Computed values

With r²SCAN molecular dynamics, we obtain for the recoil ejection of Ga from the surface of reconstructed β-Ga2O3(010) without any termination (kick 50° from the outward normal at a random open azimuth to the Ga atom, which has 4 Ga-O bonds to the surface and lies 0.29 Å below the highest atom, 1.37 nm² cell at 0 K, one trajectory after a recoil of 20.55 eV) a pull-back force on Ga at 11.1 fs of 3.12 eV/Å, a pull-back force on Ga at 23.45 fs of 2.84 eV/Å, a pull-back force on Ga at 35.25 fs of 1.44 eV/Å, a pull-back force on Ga at 49.18 fs of 1.48 eV/Å, a pull-back force on Ga at 65.44 fs of 1.08 eV/Å and a pull-back force on Ga at 80.62 fs of 1.01 eV/Å.